Computed values

Crystal	Case	Theory	Remark	⟨ICOHP⟩ of O–Si bonds, added O bound to 2 Si [eV]	Mean oxygen–silicon bond order (ICOBI) for added oxygen bound to 2 Si
initially bare 4H-SiC(11$\bar{2}$0) slab + 3.7 O nm⁻²	periodic surface cell, 1.07 nm² in area	r2SCAN+rVV10	a lower structure may exist; a rebuilt layer, which a real surface needn't reach; from a provisional projection	-8.45	0.76